Q: What does RPBE give for the (01-15) surface plane of La2Ga2Te (R-3m, no. 166) (remark: on (01−15), next to Ga and La, at a higher saddle than the lowest, with the bond at 1.41 Å)?
A: The RPBE transition-state energy for N2 dissociation is 0.85 eV.

Q: What does r²SCAN give for LaPt2Al (P63/mmc)?
A: The enthalpy of formation is -1.2 eV per atom.

Task: estimate the r2SCAN+rVV10 result for CaPdAs (Pnma, no. 62).
Answer: shear modulus of elasticity 42 GPa and modulus of elasticity in tension 109 GPa

Q: What does r2SCAN+rVV10 give for Ag2PbAl2Sn3S8 (P2_1/c, no. 14)?
A: The incompressibility is 42 GPa.

Q: What does r²SCAN give for Nd10SiO4(AsO4)9 (I-4, no. 82) (remark: 4f moments left out; the magnetic order is undecided)?
A: The maximum local moment m_max is 0.17 μB, the saturation magnetization is 0.02 T and the energy of the lowest non-ferromagnetic order relative to the ferromagnetic state is 0.0 meV per magnetic atom.

Task: estimate the r2SCAN+rVV10 result for Ta7Se2S (Cm, no. 8).
Answer: calculated VBM–CBM gap 0.0 eV

Task: estimate the r²SCAN result for LaNi2Ir3 (Amm2, no. 38).
Answer: cell volume per atom 16 Å3/atom

Q: What does r²SCAN give for the (310) surface plane of CaGeWO6 (Pna2_1, no. 33)?
A: The γ_surf is 0.9 J/m^2.